{"formula": "ordered Sn0.25Ge0.75S0.5Te0.5", "sg": "Pm", "case": "Pb_Ge defect (next to 1 S), 1 in every 12 substituted", "xc": "MS-PBEl", "remark": "doubtful: it includes the strain energy of another functional's geometry", "substitution energy [eV]": -0.48}
{"formula": "Hf2ZrS4Se2", "sg": "Cm", "xc": "r²SCAN+rVV10", "remark": "doubtful", "average electron effective mass [mₑ]": 0.58}
{"formula": "LaScC", "sg": "Pmmn", "case": "(010) surface, 4.6 Å thick", "xc": "r2SCAN meta-GGA", "density of electronic states g(E) within roughly 0.2 eV on either side of the Fermi level [states/eV per atom]": 1.026}
{"formula": "YAu4Sn", "sg": "P4/mmm", "xc": "r2SCAN meta-GGA", "E_f [eV per atom]": -0.47}
{"formula": "Mg3RhAg2", "sg": "P-3m1", "case": "(10-10) surface, 11.8 Å film", "xc": "DFT (PBEsol)", "vacuum work function [eV]": 3.79}
{"formula": "Mg14YMn", "sg": "P-6m2", "xc": "HSE03", "density of electronic states g(E) within roughly 0.4 eV on either side of the Fermi level [states/eV per atom]": 0.437, "spin polarisation near the Fermi level [%]": -4.46, "largest atomic spin magnetic moment [Bohr magnetons]": 4.634}
{"formula": "ordered Sn0.75Ge0.25Se", "sg": "Pmn21", "xc": "r²SCAN-L", "calculated maximum gap around the Fermi energy [eV]": 0.655, "calculated HOMO-LUMO gap [eV]": 0.655}
{"formula": "CoAsTe", "sg": "P213", "xc": "HSE06 hybrid DFT", "E_f [eV per atom]": -0.25}